DFT results

When ScTaNbO6 (P42nm) is calculated with r²SCAN, the ratio of bulk to shear moduli (K/G) is 2.35, the compressional wave velocity is 7.36 km s⁻¹, the sound velocity v_T (shear mode) is 3.84 km s⁻¹, the Debye-averaged speed of sound is 4.29 km s⁻¹, the Debye temperature θ_D is 560 K and the κ_min is 1.6 W/m-K. We ran r2SCAN+U+rVV10 on CrI2Br (C2/m) and found that its magnetisation μ_0M is 0.27 T. We ran r²SCAN on Ti8FeAg3 (P4/mmm) and found that its Re(ε) at 633 nm is -0.09 and its optical dielectric constant (imaginary part, 633 nm) is 31. We ran r2SCAN+U on Cs2NpBr4F2 (No. 12) and found that its enthalpy of formation is -2.48 eV atom⁻¹.